r2SCAN predicts that Sr₆SbAs₂Br₃ (C2/m) has a harmonic average of the effective mass of holes over crystal directions of 0.668 m_e, a frequency of the highest optical mode at Γ in the computed cell of 163.8 1/cm and a formation energy referenced to the R3̄m phases of Sr₂SbBr and Sr₂AsBr of 4.236 meV per atom.
PBEsol gives Ti₂Ge₃C₅ (R3m) a lowest zone-center optical phonon frequency (negative if imaginary) of 80.67 1/cm, an average high-frequency dielectric constant of 11.94, an average κL at room temperature of 83.40 W/(m K), a basal-plane (⊥ c) lattice thermal conductivity at room temperature of 107.2 W/(m K), a Tr(κL)/3 at room temperature with zero isotopic mass variance of 134.6 W/(m K) and a n_avg (long-wavelength limit, mean over directions) of 3.455.
r2SCAN gives Al₄In₂P₃As₃ (P3m1) (+1% (0001) biaxial strain) a ΔE vs. the undeformed cell of 2.348 meV per atom and an average in-plane stress (σxx + σyy)/2 (tensile > 0) of 1.584 GPa.
PBEsol+DMFT predicts that AuCd-type PtMo (+1.2% [010]/[001] shear strain) has a calculated energy band gap of 0.00 eV.